Simulation summary

Crystal & Space group & Theory & Result \\
\hline
SrCaPd & No. 11 & r2SCAN+rVV10 & layer thickness between outermost atomic planes 5.01 Å; center-to-center distance between adjacent layers in the bulk 7.88 Å; min. interlayer contact length 4.20 Å \\
Sr$_2$Ni$_2$Ge & No. 166 & r2SCAN+rVV10 & layer thickness between outermost atomic planes 4.90 Å; strain ε of the layer when freed from the bulk 0.4 %; center-to-center distance between adjacent layers in the bulk 9.00 Å; min. interlayer contact length 4.01 Å \\
C5H3CoN8NaO2 & C2/c & r2SCAN+rVV10 & layer thickness between outermost atomic planes 13.84 Å; center-to-center distance between adjacent layers in the bulk 14.41 Å; min. interlayer contact length 2.42 Å \\
vanadous chloride & No. 164 & r2SCAN+U+rVV10 & layer thickness between outermost atomic planes 2.79 Å; strain ε of the layer when freed from the bulk 0.0 %; center-to-center distance between adjacent layers in the bulk 5.80 Å; min. interlayer contact length 3.64 Å \\
vanadium(III) oxide bromide & No. 59 & r2SCAN+U+rVV10 & layer thickness between outermost atomic planes 5.51 Å; strain ε of the layer when freed from the bulk 0.0 %; center-to-center distance between adjacent layers in the bulk 8.42 Å; min. interlayer contact length 3.86 Å \\
ZrBr2 & R3m & r2SCAN+rVV10 & layer thickness between outermost atomic planes 3.66 Å; strain ε of the layer when freed from the bulk 0.0 %; center-to-center distance between adjacent layers in the bulk 6.88 Å; min. interlayer contact length 3.82 Å \\
C$_2$H$_4$K$_2$N$_2$O$_5$ & No. 14 & r2SCAN+rVV10 & layer thickness between outermost atomic planes 7.89 Å; center-to-center distance between adjacent layers in the bulk 7.27 Å; min. interlayer contact length 1.70 Å \\
C4H5AgN4O3 & P21 & r2SCAN+rVV10 & layer thickness between outermost atomic planes 9.21 Å; center-to-center distance between adjacent layers in the bulk 7.69 Å; min. interlayer contact length 2.00 Å \\